Calculated properties

Crystal  Space group  Theory  Result
monoclinic KHgCl₃  C2/m  r2SCAN+rVV10 shifted to the HSE06 gap  n∞ 1.79; ε∞ 3.20; index of refraction at 589 nm 1.83; zero-frequency electronic birefringence Δn(0) 0.146; birefringence at a wavelength of 589 nm 0.164; Abbe value 25
monoclinic Sr₄Bi₂O  P2₁/m  r2SCAN shifted to the HSE06 gap with spin–orbit coupling  n∞ 3.78; ε∞ 14.3; index of refraction at 589 nm 3.45; zero-frequency electronic birefringence Δn(0) 0.598; birefringence at a wavelength of 589 nm 0.311; direct absorption onset at α = 1 μm⁻¹ 0.20 eV
tetragonal SrYSe₂F  P4/nmm  r2SCAN shifted to the HSE06 gap  n∞ 2.32; ε∞ 5.37; index of refraction at 589 nm 2.43; zero-frequency electronic birefringence Δn(0) 0.099; birefringence at a wavelength of 589 nm 0.169; direct absorption onset at α = 1 μm⁻¹ 0.88 eV
monoclinic BaEuSiS₄  P2₁/m  r2SCAN+rVV10 shifted to the HSE06 gap  n∞ 2.16; ε∞ 4.66; index of refraction at 589 nm 2.27; zero-frequency electronic birefringence Δn(0) 0.066; birefringence at a wavelength of 589 nm 0.094; direct absorption onset at α = 1 μm⁻¹ 2.33 eV
monoclinic Sr₄PBr₅  C2/m  r2SCAN+rVV10 shifted to the HSE06 gap  n∞ 1.92; ε∞ 3.67; index of refraction at 589 nm 2.01; zero-frequency electronic birefringence Δn(0) 0.035; birefringence at a wavelength of 589 nm 0.064; Abbe value 11
triclinic AuI₃  P1̄  r2SCAN+rVV10 shifted to the HSE06 gap  n∞ 3.57; ε∞ 12.8; index of refraction at 589 nm 2.36; zero-frequency electronic birefringence Δn(0) 2.491; birefringence at a wavelength of 589 nm 0.797; direct absorption onset at α = 1 μm⁻¹ 1.03 eV
monoclinic C₁₀H₈N₂O₂  C2/c  r2SCAN+rVV10 shifted to the HSE06 gap  n∞ 1.94; ε∞ 3.75; index of refraction at 589 nm 2.03; zero-frequency electronic birefringence Δn(0) 0.377; birefringence at a wavelength of 589 nm 0.428; Abbe value 13
rhombohedral NaTlI₂  R3̄m  r2SCAN shifted to the HSE06 gap with spin–orbit coupling  n∞ 2.17; ε∞ 4.69; index of refraction at 589 nm 2.30; zero-frequency electronic birefringence Δn(0) 0.078; birefringence at a wavelength of 589 nm 0.100; Abbe value 11
C7H15N3O5  P21  r2SCAN+rVV10 shifted to the HSE06 gap  n∞ 1.60; ε∞ 2.58; index of refraction at 589 nm 1.62; zero-frequency electronic birefringence Δn(0) 0.051; birefringence at a wavelength of 589 nm 0.054; Abbe value 57
ZnMn3(P2O7)2  P21/c  r2SCAN+U shifted to the HSE06 gap  n∞ 1.71; ε∞ 2.93; index of refraction at 589 nm 1.73; zero-frequency electronic birefringence Δn(0) 0.008; birefringence at a wavelength of 589 nm 0.009; Abbe value 62
monoclinic Ag₃OsF₈  P2  r2SCAN+rVV10 shifted to the HSE06 gap  n∞ 1.90; ε∞ 3.59; index of refraction at 589 nm 2.14; zero-frequency electronic birefringence Δn(0) 0.173; birefringence at a wavelength of 589 nm 0.525; direct absorption onset at α = 1 μm⁻¹ 1.60 eV
orthorhombic Hg₃S₂I₂  Imma  r2SCAN+rVV10 shifted to the HSE06 gap  n∞ 2.45; ε∞ 6.01; index of refraction at 589 nm 2.64; zero-frequency electronic birefringence Δn(0) 0.032; birefringence at a wavelength of 589 nm 0.040; direct absorption onset at α = 1 μm⁻¹ 2.68 eV